Within PET-OMAD-S (machine-learned potential), the La<sub>2</sub>RhGa (010) surface (P2<sub>1</sub>/m, no. 11) (thickness t = 7.8 Å) is found to have a surface energy of 0.8 J m⁻².
Within DFT-r2SCAN, the (11-20) surface of LaYGa2Al2 (P-3m1) (6.4 Å film) is found to have a surface energy of 1.3 J m⁻².
Within vdW-DF2, the (110) surface of Ir4Ni5 (I4/mmm) (16.5 Å film) (remark: doubtful: it includes the strain energy of another functional's geometry) is found to have a surface energy of 2.1 J m⁻².
the ordered In<sub>0.75</sub>Ga<sub>0.25</sub>As<sub>0.5</sub>Sb<sub>0.5</sub> (100) surface (C2/m, no. 12) (thickness t = 20.1 Å) was studied in DFT-r2SCAN (remark: doubtful: it includes the strain energy of another functional's geometry), where its surface energy equals 0.6 J m⁻².
Within DFT-HSE06, the (10-10) surface of Ga3N2P (P31m) (5.1 Å film) is found to have a surface energy of 0.9 J m⁻².
the ordered In<sub>0.6</sub>Al<sub>0.4</sub>As<sub>0.2</sub>Sb<sub>0.8</sub> (100) surface (C2, no. 5) (thickness t = 5.0 Å) was studied in DFT-r2SCAN, where its surface energy equals 0.8 J m⁻².
Within DFT-PBEsol, the Sc<sub>3</sub>Pd<sub>2</sub>Cu (10-10) surface (P-3m1, no. 164) (thickness t = 11.9 Å) is found to have a surface energy of 1.5 J m⁻².
The (100) surface of MoNi2Si2 (P4/mbm) (16.8 Å film) was studied in DFT-PBEsol, where its surface energy equals 2.5 J m⁻².
Within PET-OMAD-S (machine-learned potential), the SrAuAs (110) surface (I4<sub>1</sub>md, no. 109) (thickness t = 7.7 Å) is found to have a surface energy of 0.6 J m⁻².
Within PET-MAD-S 1.6 (machine-learned potential), the (100) surface of TaMoSi (Pnma) (3.4 Å film) is found to have a surface energy of 2.8 J m⁻².
Within DFT-HSE06, the (10-10) surface of EuCdSn (P63mc) (4.2 Å film) (remark: doubtful: it includes the strain energy of another functional's geometry) is found to have a surface energy of 0.9 J m⁻².
the Ti<sub>4</sub>AuZnC<sub>2</sub> (11-20) surface (P-6m2, no. 187) (thickness t = 6.1 Å) was studied in DFT-HSE06 (remark: doubtful: it includes the strain energy of another functional's geometry), where its surface energy equals 2.2 J m⁻².
The (010) surface plane of strontium metasilicate (SrSiO<sub>3</sub>) (Pna2<sub>1</sub>, no. 33) (thickness t = 11.3 Å) was studied in DFT (LDA) (remark: doubtful: it includes the strain energy of another functional's geometry), where its surface energy equals 0.7 J m⁻².
the Cd<sub>2</sub>HgSSe<sub>2</sub> (100) surface (I-4m2, no. 119) (thickness t = 6.4 Å) was studied in DFT (LDA) (remark: doubtful: it includes the strain energy of another functional's geometry), where its surface energy equals 0.4 J m⁻².
Within PET-OMat-S (machine-learned potential), the V<sub>3</sub>Cr<sub>2</sub>Ru (110) surface (P4/mmm, no. 123) (thickness t = 6.2 Å) is found to have a surface energy of 3.0 J m⁻².
the Mg<sub>4</sub>PtPdGe<sub>2</sub> (11-20) surface (P-6m2, no. 187) (thickness t = 4.4 Å) was studied in r2SCAN+SOC (remark: doubtful: it includes the strain energy of another functional's geometry), where its surface energy equals 1.0 J m⁻².
Within DFT-r2SCAN, the (11-20) surface of Ba2ZnAl (R3m) (8.9 Å film) is found to have a surface energy of 0.5 J m⁻².
Within DFT-r2SCAN, the Y<sub>6</sub>Bi<sub>5</sub>Te (010) surface (C2/m, no. 12) (thickness t = 19.8 Å) is found to have a surface energy of 1.1 J m⁻².
the CrNiN<sub>2</sub> (110) surface (I-42d, no. 122) (thickness t = 7.6 Å) was studied in DFT-r2SCAN (remark: doubtful: it includes the strain energy of another functional's geometry), where its surface energy equals 1.9 J m⁻².
the GaAl<sub>2</sub>N<sub>2</sub>P (11-20) surface (P3m1, no. 156) (thickness t = 6.7 Å) was studied in DFT-HSE06 (remark: doubtful: it includes the strain energy of another functional's geometry), where its surface energy equals 0.8 J m⁻².
Within DFT-PBEsol, the (100) surface of Sr2Pd2Bi3 (C2/m) (5.3 Å film) is found to have a surface energy of 0.5 J m⁻².
Within DFT-r2SCAN, the RhNi<sub>5</sub>Cu<sub>6</sub> (001) surface (P2/m, no. 10) (thickness t = 6.1 Å) (remark: doubtful) is found to have a surface energy of 1.8 J m⁻².
the BaSrCuGe (11-20) surface (R3m, no. 160) (thickness t = 10.8 Å) was studied in DFT (LDA) (remark: doubtful: it includes the strain energy of another functional's geometry), where its surface energy equals 0.6 J m⁻².
Within r2SCAN+SOC, the (110) surface of Ta3MoSi2 (Fmm2) (6.5 Å film) (remark: doubtful: it includes the strain energy of another functional's geometry) is found to have a surface energy of 2.6 J m⁻².
The (100) surface of BaAg2SiSe2Te2 (C2) (11.0 Å film) was studied in DFT-r2SCAN, where its surface energy equals 0.2 J m⁻².
the MgPd<sub>2</sub>Ga (110) surface (Fm-3m, no. 225) (thickness t = 8.7 Å) was studied in DFT-HSE06 (remark: doubtful: it includes the strain energy of another functional's geometry), where its surface energy equals 1.1 J m⁻².
The (010) surface of Sc6Se5S (C2/m) (17.1 Å film) was studied in r2SCAN-L (remark: doubtful: it includes the strain energy of another functional's geometry), where its surface energy equals 0.8 J m⁻².
Within DFT (LDA), the Ag<sub>4</sub>Cu<sub>3</sub> (100) surface (C2/m, no. 12) (thickness t = 9.4 Å) (remark: doubtful: it includes the strain energy of another functional's geometry) is found to have a surface energy of 1.4 J m⁻².
Within DFT-r2SCAN, the IrBiSb (100) surface (P2<sub>1</sub>/c, no. 14) (thickness t = 18.3 Å) is found to have a surface energy of 0.9 J m⁻².
Within HISS, the (100) surface plane of iridium tetrafluoride (IrF<sub>4</sub>) (Fdd2, no. 43) (thickness t = 7.0 Å) (remark: doubtful: it includes the strain energy of another functional's geometry) is found to have a surface energy of 0.9 J m⁻².
The (11-20) surface of Ga4NP2As (P3m1) (3.7 Å film) was studied in DFT-r2SCAN (remark: doubtful: the reference from which the result counts may be unsound), where its surface energy equals 0.4 J m⁻².
The (100) surface of Mg4AgCu (I422) (16.2 Å film) was studied in DFT-r2SCAN, where its surface energy equals 1.1 J m⁻².